Compound  Theory  Remark  Result
rhombohedral CaMgC$_2$O$_6$ (10$\bar{1}$4)/tetragonal SnO$_2$ (100)  r²SCAN+rVV10 with HSE06 band edges  -  VBM of CaMgC$_2$O$_6$ relative to SnO$_2$ 0.237 eV; CBM of CaMgC$_2$O$_6$ relative to SnO$_2$ 4.58 eV
cubic Fe (100)/orthorhombic KNbO$_3$ (100), coincidence cell 2  r²SCAN+rVV10  this method failed a lab check: work of separation  work of interfacial separation 0.682 J/m2
P42/ncm AuBr(001) on F-43m AlSb(110)  r²SCAN+rVV10  -  work of interfacial separation 0.484 J/m2; minimum interfacial distance 2.45 Å; interfacial dipole energy -0.252 eV
P63/mmc La(0001) on P63/mmc BN(0001)  r²SCAN+rVV10  this method failed a lab check: work of separation  work of interfacial separation 0.444 J/m2
film of cubic PdSb$_2$ (111) on rhombohedral B$_6$O (10$\bar{1}$1), coincidence cell 2  r²SCAN+rVV10 with HSE06 band edges  this method failed a lab check: a barrier's change between two metals on one substrate  n-type barrier height 1.98 eV; p-type barrier height 0.822 eV
cubic CdF$_2$ (110)/tetragonal SnO$_2$ (100), coincidence cell 2  r²SCAN+rVV10 with HSE06 band edges  -  VBM of CdF$_2$ relative to SnO$_2$ -1.71 eV; CBM of CdF$_2$ relative to SnO$_2$ 0.659 eV
rhombohedral AlF$_3$ (10$\bar{1}$4)/cubic Ca$_3$SnO (110)  r²SCAN+rVV10  -  work of interfacial separation 1.00 J/m2; minimum interfacial distance 2.29 Å; interfacial dipole energy 2.98 eV
Ni (001)/LiNbO$_3$ (11$\bar{2}$0) stack  r²SCAN+rVV10  -  interlayer distance at the interface 1.56 Å
hexagonal Ti$_2$AlN (0001)/cubic RbCaF$_3$ (110)  r²SCAN+rVV10  this method failed a lab check: work of separation  work of interfacial separation 1.41 J/m2
cubic K$_2$O (111)/cubic NaCl (100)  r²SCAN+rVV10 with HSE06 band edges  -  VBM of K$_2$O relative to NaCl 3.60 eV; CBM of K$_2$O relative to NaCl 0.134 eV
tetragonal CaWO$_4$ (112)/monoclinic LaVO$_4$ (001)  r²SCAN+rVV10 with HSE06 band edges  -  VBM of CaWO$_4$ relative to LaVO$_4$ 0.181 eV; CBM of CaWO$_4$ relative to LaVO$_4$ 0.643 eV
film of cubic Au (111) on rhombohedral RbHoS$_2$ (0001), coincidence cell 2  r²SCAN+rVV10 with HSE06 band edges  this method failed a lab check: a barrier's change between two metals on one substrate; 4f levels left out  n-type barrier height 2.87 eV; p-type barrier height 0.284 eV